Relaxed structures from a DFT study of N on O's site next to Sr on Hf's site in HfZrO4 (Pc)

They can include metastable forms and reference structures, such as a clean host or a free molecule. Learned potentials proposed many of the starting structures, and made any amorphous part.

A periodic cell (Hf23NO95SrZr24, net moment 1 μB), relaxed in DD-r2SCAN (20.5% exact exchange):
144
Lattice="-5.2573 -10.0683 5.0593 -5.2122 5.0342 -10.1186 5.2723 -5.0342 -10.1186" pbc="T T T"
Zr -0.127 -1.193 -17.732
O -1.35 -4.839 -16.426
O -1.37 0.182 -16.431
O -0.679 -2.164 -15.888
O -3.242 -2.905 -15.733
Hf -2.412 -6.199 -15.169
Hf 0.219 -3.835 -15.223
Hf -2.417 -1.18 -15.155
O -3.785 -5.233 -13.861
O -1.177 -4.794 -13.926
O -3.796 -0.199 -13.9
O -1.166 0.202 -13.903
O -4.519 -7.906 -13.379
O -1.841 -7.209 -13.379
O 0.724 -2.877 -13.388
O -4.522 -2.902 -13.293
O -1.918 -2.148 -13.324
Zr -0.014 -6.163 -12.862
Zr -2.754 -8.922 -12.721
Zr -5.354 -6.211 -12.627
Zr -2.812 -3.834 -12.624
Zr 2.511 -3.848 -12.637
Zr -0.14 -1.215 -12.642
Zr -2.738 1.161 -12.63
O -1.495 -9.996 -11.479
O -4.043 -10.281 -11.396
O 1.231 -5.182 -11.411
O -1.292 -5.084 -11.361
O 3.886 -4.835 -11.385
O -3.974 -0.206 -11.372
O -1.356 0.15 -11.363
O -4.015 -5.234 -11.295
N -1.064 -6.379 -10.961
O -3.259 -7.984 -10.89
O -0.735 -2.295 -10.867
O -5.911 -7.228 -10.835
O -3.311 -2.882 -10.811
O 1.929 -2.85 -10.791
O -5.949 -2.147 -10.826
O -3.291 2.163 -10.835
Hf -5.067 -8.955 -10.165
Hf -2.439 -11.244 -10.118
Sr 0.026 -8.665 -10.127
Hf 2.847 -6.193 -10.131
Hf 0.228 -3.871 -10.052
Hf -5.094 -3.809 -10.101
Hf -2.428 -1.174 -10.111
Hf -5.041 1.173 -10.116
Hf -2.853 -6.414 -9.745
O -3.885 -10.25 -8.856
O 1.42 -5.238 -8.855
O -1.294 -4.851 -8.853
O -6.47 -4.832 -8.853
O 4.057 -4.813 -8.85
O -3.793 -0.169 -8.874
O -6.432 0.199 -8.862
O -1.169 0.169 -8.867
O -1.337 -9.979 -8.77
O -3.944 -5.093 -8.742
O -4.326 -7.688 -8.539
O -1.913 -12.28 -8.308
O -1.799 -7.312 -8.277
O -7.108 -7.224 -8.318
O 3.341 -7.199 -8.331
O 0.711 -2.887 -8.292
O -4.524 -2.798 -8.315
O -7.148 -2.161 -8.281
O -1.898 -2.136 -8.301
O -4.528 2.151 -8.295
O 0.77 -7.84 -7.981
Zr -0.135 -11.223 -7.598
Zr -2.761 -8.994 -7.558
Zr 2.458 -8.891 -7.561
Zr -5.436 -6.173 -7.558
Zr 2.495 -3.86 -7.573
Zr -8.02 -3.838 -7.595
Zr -2.756 -3.793 -7.553
Zr -0.117 -1.158 -7.581
Zr -5.395 -1.146 -7.583
Zr -2.747 1.183 -7.599
Zr -0.147 -6.17 -7.52
O -4.012 -10.275 -6.307
O 1.23 -10.271 -6.262
O -1.373 -9.868 -6.27
O -9.234 -5.218 -6.327
O -4.005 -5.228 -6.3
O 1.249 -5.214 -6.289
O -6.623 -4.843 -6.325
O -1.396 -4.83 -6.288
O -3.992 -0.183 -6.337
O -1.358 0.194 -6.331
O -0.707 -12.248 -5.759
O -3.333 -7.89 -5.792
O -5.946 -7.245 -5.816
O 1.927 -2.857 -5.759
O -3.321 -2.841 -5.759
O -0.685 -2.188 -5.795
O -3.323 2.175 -5.79
O -0.689 -7.172 -5.671
O -8.551 -2.862 -5.745
O -5.925 -2.148 -5.73
Hf 0.185 -13.93 -5.075
Hf -7.678 -6.219 -5.063
Hf -5.058 -3.874 -5.066
Hf -2.39 -1.167 -5.079
Hf -2.413 -11.247 -5.024
Hf -5.048 -8.893 -5.03
Hf 0.186 -8.887 -5.043
Hf -2.454 -6.204 -5.038
Hf 0.186 -3.859 -5.033
O -3.783 -0.162 -3.854
O -3.81 -10.252 -3.789
O -1.187 -9.879 -3.771
O -9.079 -5.252 -3.826
O -3.833 -5.209 -3.819
O -6.44 -4.86 -3.835
O -1.199 -4.849 -3.787
O -1.191 0.18 -3.805
O -7.148 -7.227 -3.297
O -4.548 -2.897 -3.257
O -1.885 -2.173 -3.3
O -1.932 -12.22 -3.217
O -4.542 -7.908 -3.236
O -1.936 -7.189 -3.223
O 0.722 -2.88 -3.24
Zr -2.769 -8.877 -2.495
Zr -5.378 -6.186 -2.491
Zr -0.173 -6.191 -2.513
Zr -2.768 -3.865 -2.513
Zr -0.144 -1.18 -2.531
O -4.011 -10.261 -1.25
O -3.91 -5.309 -1.318
O -1.399 -9.884 -1.241
O -1.354 -4.803 -1.248
O -3.254 -2.714 -0.864
O -3.317 -7.918 -0.654
O -5.957 -7.217 -0.689
O -0.654 -2.137 -0.685
Hf -2.451 -11.24 0.003
Hf -5.067 -8.889 0.014
Hf -2.498 -6.15 0.012
O -3.839 -10.279 1.261
O -3.827 -5.251 1.34
O -4.577 -7.923 1.839

A periodic cell (Hf23NO95SrZr24, charge +2, net moment 1 μB), relaxed in r2SCAN:
144
Lattice="-5.2808 -10.1022 5.078 -5.2348 5.0511 -10.1561 5.2962 -5.0511 -10.1561" pbc="T T T"
Zr -0.029 -1.22 -17.689
O -1.343 -4.848 -16.519
O -1.373 0.175 -16.458
O -0.652 -2.16 -15.88
O -3.262 -2.903 -15.822
Hf -2.469 -6.18 -15.297
Hf 0.235 -3.856 -15.276
Hf -2.432 -1.181 -15.197
O -1.256 -4.756 -14.049
O -1.169 0.212 -13.957
O -3.814 -5.253 -13.946
O -3.817 -0.192 -13.949
O -1.911 -7.232 -13.478
O -4.516 -7.915 -13.434
O -4.545 -2.904 -13.361
O 0.733 -2.926 -13.406
O -1.928 -2.139 -13.347
Zr -0.236 -6.23 -13.044
Zr -2.773 -8.965 -12.743
Zr -5.391 -6.223 -12.703
Zr -2.777 -3.868 -12.674
Zr 2.555 -3.84 -12.725
Zr -0.129 -1.197 -12.709
Zr -2.749 1.177 -12.681
O -1.504 -10.055 -11.524
O -1.334 -5.192 -11.467
O -4.036 -10.222 -11.396
O -4.054 -5.212 -11.394
O 3.945 -4.81 -11.387
O -3.994 -0.218 -11.408
O -1.356 0.164 -11.41
O 1.3 -5.431 -11.288
N 0.863 -6.715 -11.15
O -3.128 -7.888 -10.906
O -5.93 -7.248 -10.885
O 1.94 -2.968 -10.864
O -0.706 -2.248 -10.874
O -5.959 -2.14 -10.86
O -3.323 2.175 -10.869
O -3.291 -2.913 -10.818
Hf -2.45 -11.287 -10.167
Hf -2.436 -1.174 -10.158
Hf -5.049 1.153 -10.157
Hf -5.077 -8.924 -10.135
Sr -0.027 -8.82 -10.114
Hf -2.588 -6.14 -10.081
Hf -5.112 -3.824 -10.147
Hf 0.193 -3.795 -10.024
Hf 3.115 -6.064 -9.948
O -3.876 -10.323 -8.892
O -3.86 -5.198 -8.864
O 1.515 -5.19 -8.856
O -6.461 -4.863 -8.897
O -1.221 -4.856 -8.912
O -3.822 -0.201 -8.897
O -6.462 0.203 -8.911
O -1.186 0.182 -8.901
O -1.349 -10.069 -8.78
O 4.193 -4.8 -8.804
O -1.778 -7.313 -8.529
O -1.9 -12.374 -8.383
O -4.472 -7.881 -8.406
O -7.173 -7.232 -8.352
O 3.439 -7.209 -8.294
O -4.57 -2.873 -8.308
O 0.698 -2.869 -8.304
O -7.174 -2.167 -8.308
O -1.914 -2.155 -8.333
O -4.539 2.143 -8.325
O 0.84 -7.83 -8.105
Zr -0.126 -11.284 -7.617
Zr -2.765 -8.966 -7.636
Zr 2.478 -8.923 -7.599
Zr -5.42 -6.238 -7.613
Zr -0.126 -6.204 -7.573
Zr -8.036 -3.874 -7.644
Zr -2.781 -3.822 -7.584
Zr -5.411 -1.158 -7.618
Zr -0.14 -1.131 -7.597
Zr -2.751 1.175 -7.64
Zr 2.529 -3.834 -7.525
O -4.027 -5.249 -6.365
O -6.648 -4.848 -6.351
O -4.008 -10.336 -6.338
O 1.234 -10.284 -6.315
O -1.383 -9.902 -6.3
O -9.267 -5.247 -6.337
O 1.241 -5.227 -6.3
O -1.406 -4.861 -6.342
O -3.999 -0.194 -6.335
O -1.38 0.198 -6.332
O -0.713 -12.285 -5.784
O -3.34 -7.926 -5.833
O -5.969 -7.262 -5.825
O -0.708 -7.231 -5.782
O -3.336 -2.875 -5.76
O -8.588 -2.849 -5.81
O 1.925 -2.848 -5.759
O -0.71 -2.192 -5.794
O -3.361 2.212 -5.836
O -5.94 -2.114 -5.686
Hf 0.251 -13.936 -5.097
Hf -2.439 -11.283 -5.074
Hf -5.068 -8.937 -5.08
Hf 0.179 -8.917 -5.064
Hf -2.46 -6.253 -5.11
Hf -7.695 -6.241 -5.088
Hf -5.102 -3.897 -5.113
Hf 0.184 -3.866 -5.062
Hf -2.424 -1.187 -5.079
O -3.855 -5.265 -3.888
O -3.836 -10.3 -3.813
O -1.215 -9.917 -3.808
O -9.087 -5.279 -3.813
O -6.463 -4.868 -3.842
O -1.219 -4.875 -3.837
O -3.864 -0.21 -3.803
O -1.208 0.155 -3.806
O -1.947 -12.267 -3.256
O -4.566 -7.943 -3.269
O -7.178 -7.25 -3.301
O -1.939 -7.212 -3.267
O -1.939 -2.191 -3.259
O -4.593 -2.943 -3.243
O 0.689 -2.899 -3.24
Zr -2.771 -3.971 -2.661
Zr -2.791 -8.908 -2.529
Zr -5.405 -6.228 -2.519
Zr -0.159 -6.23 -2.534
Zr -0.146 -1.195 -2.531
O -4.036 -10.285 -1.253
O -1.411 -9.902 -1.255
O -3.915 -5.258 -1.348
O -1.393 -4.779 -1.273
O -3.394 -2.479 -0.844
O -3.341 -7.922 -0.675
O -5.972 -7.241 -0.696
O -0.715 -2.174 -0.663
Hf -2.455 -11.254 0.003
Hf -5.089 -8.918 0.013
Hf -2.502 -6.172 -0.005
O -3.855 -10.318 1.264
O -3.84 -5.28 1.33
O -4.598 -7.966 1.843

A periodic cell (Hf23NO95SrZr24, charge +1), relaxed in r2SCAN:
144
Lattice="-5.2808 -10.1022 5.078 -5.2348 5.0511 -10.1561 5.2962 -5.0511 -10.1561" pbc="T T T"
Zr -0.062 -1.199 -17.724
O -1.343 -4.864 -16.498
O -1.37 0.181 -16.467
O -0.658 -2.165 -15.904
O -3.246 -2.914 -15.792
Hf -2.442 -6.201 -15.253
Hf 0.227 -3.858 -15.274
Hf -2.425 -1.179 -15.197
O -1.227 -4.765 -14.017
O -1.165 0.21 -13.962
O -3.804 -5.258 -13.928
O -3.81 -0.191 -13.945
O -4.522 -7.922 -13.426
O -1.866 -7.223 -13.43
O -4.546 -2.904 -13.354
O 0.73 -2.919 -13.41
O -1.923 -2.136 -13.346
Zr -0.128 -6.216 -12.966
Zr -2.761 -8.948 -12.741
Zr -5.388 -6.222 -12.698
Zr -2.758 -3.876 -12.67
Zr 2.55 -3.844 -12.722
Zr -0.126 -1.198 -12.703
Zr -2.749 1.176 -12.68
O -1.499 -10.045 -11.517
O -4.04 -10.233 -11.406
O -4.058 -5.212 -11.386
O -1.367 -5.129 -11.439
O 3.899 -4.842 -11.393
O -3.998 -0.21 -11.406
O -1.358 0.17 -11.411
O 1.216 -5.351 -11.326
N 0.723 -6.694 -10.995
O -3.14 -7.889 -10.894
O -5.927 -7.246 -10.876
O 1.936 -2.938 -10.87
O -0.705 -2.242 -10.871
O -5.961 -2.143 -10.859
O -3.327 2.181 -10.869
O -3.296 -2.903 -10.816
Hf -2.448 -11.287 -10.167
Hf -2.436 -1.172 -10.158
Hf -5.059 1.161 -10.154
Hf -5.069 -8.927 -10.143
Sr 0.001 -8.807 -10.097
Hf -2.579 -6.135 -10.081
Hf -5.11 -3.825 -10.147
Hf 0.187 -3.826 -10.056
Hf 2.994 -6.122 -10
O -3.871 -10.322 -8.894
O -3.858 -5.205 -8.863
O -6.457 -4.865 -8.892
O -1.23 -4.841 -8.894
O -3.82 -0.194 -8.899
O -6.458 0.196 -8.899
O -1.182 0.187 -8.903
O -1.346 -10.066 -8.776
O 1.493 -5.18 -8.831
O 4.149 -4.826 -8.837
O -1.784 -7.306 -8.515
O -1.898 -12.373 -8.38
O -4.477 -7.889 -8.397
O -7.172 -7.233 -8.348
O 3.4 -7.217 -8.312
O -4.565 -2.875 -8.317
O 0.702 -2.862 -8.319
O -7.174 -2.178 -8.318
O -1.92 -2.145 -8.331
O -4.548 2.153 -8.326
O 0.814 -7.873 -8.026
Zr -0.123 -11.282 -7.607
Zr -2.761 -8.964 -7.634
Zr 2.485 -8.934 -7.578
Zr -5.419 -6.241 -7.612
Zr -0.124 -6.207 -7.578
Zr -8.038 -3.869 -7.629
Zr -2.774 -3.823 -7.589
Zr -5.411 -1.167 -7.617
Zr -0.133 -1.14 -7.609
Zr -2.757 1.179 -7.636
Zr 2.52 -3.837 -7.542
O -4.026 -5.248 -6.362
O -4.009 -10.324 -6.338
O 1.242 -10.303 -6.291
O -1.381 -9.905 -6.295
O -9.286 -5.245 -6.333
O 1.243 -5.234 -6.291
O -6.655 -4.863 -6.349
O -1.402 -4.864 -6.336
O -4.008 -0.192 -6.345
O -1.378 0.201 -6.337
O -0.717 -12.299 -5.785
O -3.335 -7.919 -5.826
O -5.97 -7.261 -5.819
O -0.703 -7.226 -5.76
O -8.588 -2.862 -5.779
O -3.335 -2.868 -5.78
O 1.928 -2.85 -5.76
O -0.7 -2.198 -5.814
O -3.353 2.202 -5.825
O -5.952 -2.146 -5.727
Hf 0.223 -13.96 -5.088
Hf -2.44 -11.286 -5.073
Hf -5.065 -8.932 -5.078
Hf 0.19 -8.915 -5.059
Hf -7.701 -6.24 -5.081
Hf -2.453 -6.246 -5.096
Hf -5.095 -3.898 -5.114
Hf 0.183 -3.869 -5.059
Hf -2.412 -1.187 -5.094
O -3.847 -5.254 -3.876
O -3.829 -10.292 -3.814
O -1.206 -9.916 -3.802
O -9.092 -5.271 -3.814
O -6.46 -4.866 -3.841
O -1.211 -4.874 -3.825
O -3.832 -0.196 -3.831
O -1.196 0.159 -3.808
O -1.942 -12.265 -3.255
O -4.566 -7.938 -3.266
O -7.183 -7.245 -3.297
O -1.941 -7.212 -3.257
O -4.571 -2.931 -3.281
O -1.909 -2.2 -3.308
O 0.698 -2.895 -3.242
Zr -2.782 -3.937 -2.634
Zr -2.788 -8.908 -2.525
Zr -5.403 -6.221 -2.514
Zr -0.157 -6.23 -2.532
Zr -0.156 -1.198 -2.528
O -4.037 -10.287 -1.252
O -1.414 -9.905 -1.252
O -3.918 -5.275 -1.34
O -1.396 -4.782 -1.261
O -3.398 -2.501 -0.926
O -3.338 -7.926 -0.672
O -5.97 -7.241 -0.695
O -0.731 -2.179 -0.67
Hf -2.456 -11.258 0.007
Hf -5.086 -8.919 0.015
Hf -2.502 -6.173 -0.003
O -3.847 -10.314 1.27
O -3.83 -5.288 1.345
O -4.595 -7.963 1.849
